Calculated properties

Q: What does detailed balance with unit sticking on optB88-vdW//rev-vdW-DF2 give for HCOOH adsorbed on the Rh (111) facet (remark: the same calculation in rev-vdW-DF2 missed its lab check on binding energies; some starts fell apart, so it may be short-lived)?
A: The log10 k$_{des}$ (s⁻¹) at 200 °C is 8.6, the log10 k$_{des}$ (s⁻¹) at 300 °C is 9.9 and the log10 k$_{des}$ (s⁻¹) at 400 °C is 10.8.

Task: estimate the detailed balance with unit sticking on optB88-vdW//rev-vdW-DF2 result for NO on Al-terminated Al$_{3}$Ta(110) (remark: the same calculation in rev-vdW-DF2 missed its lab check on binding energies).
Answer: log10 k$_{des}$ (s⁻¹) at 200 °C -10.8, log10 k$_{des}$ (s⁻¹) at 300 °C -6.0 and log10 k$_{des}$ (s⁻¹) at 400 °C -2.6